pristine (111) facet of Cu, ordered monolayer of the phosphonic acid C2H7O3P (R-PO(OH)2 → RPO3H* + ½ H2, R = ethyl), 1-molecule cell, 4.55 molecules/nm² by optB88-vdW on rev-vdW-DF2 geometries (remark: not checked against measurements) -> energy of reaction per attached molecule starting from the unfunctionalised substrate and the gas (negative if downhill) -1.66 eV
Li vacancy on Li-terminated L12 Al3Li(100), surface atoms displaced to the lowest-energy structure found in the as-cut cell by r2SCAN (remark: not checked against measurements; its lowest form is Al vacancy plus Al on Li's site; this form of the face wouldn't be stable in equilibrium) -> E_f^eff at 300 °C (relative to stoichiometric bulk) 0.29 eV
CH3C(C)CH3* → CH3C(C)CH2* + H* on Ir(111) by rev-vdW-DF2 (remark: not checked against measurements) -> ΔE of reaction with adsorbates at infinite separation -0.01 eV
AlH(CH3)F on Al-terminated RuAl(100) by r2SCAN+rVV10//rev-vdW-DF2 (remark: the same calculation in rev-vdW-DF2 missed its lab check) -> Ead (negative = bound) -2.64 eV, formation energy referenced to solid Al and gas-phase CH4, HF and H2 -2.81 eV